formula  symmetry  theory  remark  E_form [eV atom⁻¹]
tetragonal MgRh3In2  #123  HSE06  doubtful: it includes the strain energy of another functional's geometry  -0.72